compound, symmetry, system, theory, remark, result
Ru4Sb3AsS4, P1, -, PBEsol, -, directionally averaged hole effective mass (harmonic mean) 0.645 m_0; mixing energy relative to RuAsS and RuSbS in the P21 structure 8.155 meV per atom
trigonal Mn1 Ni1 Se2(10-10), #164, 9.4 Å thick film, PBEsol+SOC, doubtful, magnitude of the largest atomic orbital magnetic moment 0.079 Bohr magnetons